Simulation summary

1. tetragonal AsPaTe (space group I4/mmm): DFT-HSE06 maximum absolute site-projected moment within Pa spheres 0.81 μB
2. rhombohedral CoCu2Fe3O24P6 (space group R3): DFT-HSE06 maximum absolute site-projected moment within Fe spheres 4.00 μB, maximum absolute site-projected moment within Co spheres 3.11 μB, maximum absolute site-projected moment within Cu spheres 1.04 μB